Formula; Space group; Case; Theory; Remark; Axial ⁹¹Zr hyperfine coupling b (A∥ = a + 2b) [MHz]
monoclinic ZrO2; P21/c; La on Zr's site next to N on O's site, charge +3, spin 1/2, on the O site with 3 Zr at a mean 2.09 Å, about C1 symmetry, nucleus: Zr with 7 O at 2.04 to 2.31 Å, 3.08 Å from the atom with the most spin; HSE06; the isotropic part lacks core polarization; -2.39
HfZrO4; Pc; C on O's site next to Ga on Hf's site, polar orthorhombic phase, Hf and Zr in alternate (001) planes, charge 0, spin 1/2, on the O site with 2 Hf and 1 Zr at a mean 2.11 Å, about C1 symmetry, nucleus: Zr with 7 O at 2.08 to 2.24 Å, 3.1 Å from the atom with the most spin; HSE06; "this charge is never the stable one; the isotropic part lacks core polarization"; -1.76
zircon (ZrSiO4); -; P_Si, charge 0, spin 1/2, about Cs symmetry, nucleus: Zr with 8 O at 2.19 to 2.33 Å, with the most spin; DD-PBE0 on HSE06 geometries; "hardly checked against measurements for such a metal; this charge is never the stable one; the orbital term is left out, and may be large; the isotropic part lacks core polarization"; 27.4